| Compound | System | Functional | Remark | Result |
|---|---|---|---|---|
| the reaction Rh(PF3)* → Rh* + PF3* on Rh(211) | - | optB88-vdW//rev-vdW-DF2 | the same calculation in rev-vdW-DF2 missed its lab check; no saddle, as the path falls straight to the products | energy of the proposed path's top above the adsorbed reactant 0.14 eV |
| reaction Ta(N(CH3)2)5* → Ta(N(CH3)2)4* + N(CH3)2* on N-terminated ε-TaN(10-11) | - | rev-vdW-DF2 | this method missed its lab check; no saddle, as the path falls straight to the products | energy of the proposed path's top above the adsorbed reactant 0.03 eV; energy of the proposed path's top relative to the gas-phase reactant -2.62 eV |
| reaction Co(CH3CH(CH2)NC(CH3)NCH(CH3)CH3)(iPr-amd)* → Co(iPr-amd)* + CH3CH(CH2)NC(CH3)NCH(CH3)CH3* on Co/Si-terminated CoSi(100) | iPr-amd: N,N'-diisopropylacetamidinate | RPBE//rev-vdW-DF2 | the barrier may be far too high, as the path may not begin at the reactant's lowest pose; an earlier saddle may be higher; no saddle was found on the path | energy of the proposed path's top above the adsorbed reactant 0.72 eV |
| the reaction Al(CH3)Cl2* → Al(CH3)Cl* + Cl* on Al/Rh-terminated RhAl(110) | - | optB88-vdW//rev-vdW-DF2 | the same calculation in rev-vdW-DF2 missed its lab check; no saddle was found on the path | energy of the proposed path's top above the adsorbed reactant 0.03 eV; energy of the proposed path's top relative to the gas-phase reactant -1.77 eV |
| the reaction O3* → O2* + O* on Ir(111) | - | r2SCAN+rVV10//rev-vdW-DF2 | the same calculation in rev-vdW-DF2 missed its lab check; it probably has a faster way to split; no saddle, as the path falls straight to the products; the top lies below the separated reactants or products | energy of the proposed path's top above the adsorbed reactant -0.04 eV; energy of the proposed path's top relative to the gas-phase reactant -3.11 eV |
| conversion of Co(CH3N(CH3)CH2CHN(CH3)CH3)Cl2* to CoCl2* plus CH3N(CH3)CH2CHN(CH3)CH3* on the CoSi2(111) slab terminated by silicon | - | rev-vdW-DF2 | this method missed its lab check; a bond is so stretched that an adsorbate may be little more than its pieces; the barrier may be far too high, as the path may not begin at the reactant's lowest pose; no saddle was found on the path | energy of the proposed path's top above the adsorbed reactant 0.68 eV |
| the reaction HCOOH* → CHOH* + O* on Mo(110) precovered with 10.7 F per nm² | 1.12 nm² cell | r2SCAN+rVV10//rev-vdW-DF2 | the same calculation in rev-vdW-DF2 missed its lab check on clean surfaces' barriers; the layer rearranges into a higher form than its reference, and a lower one may exist; the layer has a lower arrangement that the search missed; the barrier may be far too high, as the top wasn't joined to the reactant; no saddle, as the path falls straight to the products | energy of the proposed path's top above the adsorbed reactant 0.53 eV; energy of the proposed path's top above the separately adsorbed products 1.68 eV |
| surface reaction Al(C2H5)2Br(a) → Al(C2H5)Br(a) + C2H5(a) over Al-terminated TiAl(110) (γ phase) | - | optB88-vdW//rev-vdW-DF2 | the same calculation in rev-vdW-DF2 missed its lab check; no saddle, as the path falls straight to the products; the top lies below the separated reactants or products | energy of the proposed path's top above the adsorbed reactant -0.02 eV; energy of the proposed path's top relative to the gas-phase reactant -1.54 eV |
| the reaction CF2* → CF* + F* on W(110) | - | rev-vdW-DF2 | this method missed its lab check; no saddle, as the path falls straight to the products; the top lies below the separated reactants or products | energy of the proposed path's top above the adsorbed reactant -0.02 eV |
| reaction O2* → 2 O* on Al-terminated RuAl(100) precovered with 16.7 O per nm² | slab cell with a surface area of 1.07 nm² | RPBE//rev-vdW-DF2 | the surface itself rearranges; the layer rearranges into a lower form than its reference; it may split as it lands; the layer has a lower arrangement that the search missed; the barrier may be too high, as the path starts above the reactants' lowest state; counts from the reactant's rearranged layer; the top may be too high, as its layer is in a higher form than the reactant's; no saddle was found on the path | energy of the proposed path's top above the adsorbed reactant 0.23 eV |
| dissociation step AlH3(N(CH3)3)(ad) → AlH3(ad) + N(CH3)3(ad) on the Ni(111) slab | - | rev-vdW-DF2 | this method missed its lab check; it probably has a faster way to split; no saddle, and the path may rise further | energy of the proposed path's top above the adsorbed reactant 1.55 eV; energy of the proposed path's top relative to the gas-phase reactant -1.38 eV |
| SiCl2CH2CHCH2* → SiClCH2CHCH2* + Cl* step on the Si-terminated RhSi(011) slab (MnP prototype, axes b < a < c) | - | RPBE//rev-vdW-DF2 | no saddle, as the path falls straight to the products | energy of the proposed path's top above the adsorbed reactant 0.06 eV |
| splitting of adsorbed SiClN(C(CH3)(NCH3))(CH3) into surface-bound SiCl and N,N'-dimethylacetamidinate fragments on the NiSi(111) face terminated by both nickel and silicon | Me-amd: N,N'-dimethylacetamidinate | RPBE//rev-vdW-DF2 | no saddle, as the path falls straight to the products; the top lies below the separated reactants or products | energy of the proposed path's top above the adsorbed reactant -0.20 eV |
| the reaction SiHBr2* → SiBr2* + H* on Si-terminated hexagonal MoSi2(10-11) | - | r2SCAN+rVV10//rev-vdW-DF2 | the same calculation in rev-vdW-DF2 missed its lab check; the surface itself rearranges; no saddle, as the path falls straight to the products; the top lies below the separated reactants or products | energy of the proposed path's top above the adsorbed reactant -0.05 eV |
| O2* ⟶ 2 O* on NbSi2(10-12) with Si termination | - | RPBE//rev-vdW-DF2 | it probably has a faster way to split; no saddle, as the path falls straight to the products | energy of the proposed path's top above the adsorbed reactant 0.04 eV; energy of the proposed path's top relative to the gas-phase reactant -1.93 eV |
| reaction Ru(cyclo[C(C(CH3)2)CHCHC(CH3)CHCH])(chd)* → Ru(chd)* + cyclo[C(C(CH3)2)CHCHC(CH3)CHCH]* on Ru(0001) | chd: 1,3-cyclohexadiene | rev-vdW-DF2 | this method missed its lab check; a bond is so stretched that an adsorbate may be little more than its pieces; the path may not begin at the reactant's pose; no saddle was found on the path | energy of the proposed path's top above the adsorbed reactant 0.00 eV |